Computed values

With r2SCAN with HSE06's shift, we obtain for glassy La0.31Hf0.3Zr0.24Si0.15O1.845 (remark: a learned potential made the glass) a calculated Tauc optical gap of 5.44 eV and a refractive index at 633 nm of 2.015.
With r2SCAN with HSE06's shift, we obtain for glassy Ge20Se55Te25 (remark: a learned potential made the glass; this method failed a lab check: Tauc gap, between like materials) a calculated Tauc optical gap of 1.23 eV.
Calculations on glassy Ta0.58La0.42O2.08 with r2SCAN with HSE06's shift (remark: a learned potential made the glass) yield a calculated Tauc optical gap of 4.97 eV and a refractive index at 633 nm of 2.062.
Calculations on glassy Si0.6Ba0.4OxNy (N/(N+O) = 0.36) with r2SCAN with HSE06's shift (remark: a learned potential made the glass) yield a calculated Tauc optical gap of 4.25 eV and a refractive index at 633 nm of 1.803.
With r2SCAN with HSE06's shift, we obtain for glassy Hf0.53Ba0.35Zr0.12O1.65 (remark: a learned potential made the glass) a calculated Tauc optical gap of 5.29 eV and a refractive index at 633 nm of 1.960.
With r2SCAN with HSE06's shift, we obtain for amorphous Al51Mg49 oxide (remark: a learned potential made the glass) a calculated Tauc optical gap of 4.67 eV and a refractive index at 633 nm of 1.668.
With r2SCAN with HSE06's shift, we obtain for glassy Hf0.69Sr0.31O1.69 (remark: a learned potential made the glass) a calculated Tauc optical gap of 5.47 eV and a refractive index at 633 nm of 1.950.
Calculations on glassy Zr0.45Y0.22Al0.17Ba0.16O1.645 with r2SCAN with HSE06's shift (remark: a learned potential made the glass) yield a calculated Tauc optical gap of 5.24 eV and a refractive index at 633 nm of 2.003.
Calculations on glassy Si0.61Ba0.39OxNy (N/(N+O) = 0.36) with r2SCAN with HSE06's shift (remark: a learned potential made the glass) yield a calculated Tauc optical gap of 4.36 eV and a refractive index at 633 nm of 1.801.
Calculations on glassy Zr0.57Mg0.29La0.14O1.64 with r2SCAN with HSE06's shift (remark: a learned potential made the glass) yield a calculated Tauc optical gap of 5.24 eV and a refractive index at 633 nm of 2.061.
With r2SCAN with HSE06's shift, we obtain for glassy Ta0.73Zr0.22Al0.05O2.34 (remark: a learned potential made the glass) a calculated Tauc optical gap of 4.69 eV and a refractive index at 633 nm of 2.135.
Calculations on glassy Hf0.45Zr0.37Sc0.18O1.91 with r2SCAN with HSE06's shift (remark: a learned potential made the glass) yield a calculated Tauc optical gap of 5.19 eV and a refractive index at 633 nm of 2.170.
Calculations on glassy Ge24Se54Te22 with r2SCAN with HSE06's shift (remark: a learned potential made the glass; this method failed a lab check: Tauc gap, between like materials) yield a calculated Tauc optical gap of 1.29 eV.
With r2SCAN with HSE06's shift, we obtain for amorphous Al70Si30 oxide (remark: a learned potential made the glass) a calculated Tauc optical gap of 5.92 eV and a refractive index at 633 nm of 1.633.
With r2SCAN with HSE06's shift, we obtain for glassy As45Se39Si16 (remark: a learned potential made the glass; this method failed a lab check: Tauc gap, between like materials) a calculated Tauc optical gap of 1.54 eV.
Calculations on amorphous Hf78Ta22 oxide with r2SCAN with HSE06's shift (remark: a learned potential made the glass) yield a calculated Tauc optical gap of 4.99 eV and a refractive index at 633 nm of 2.098.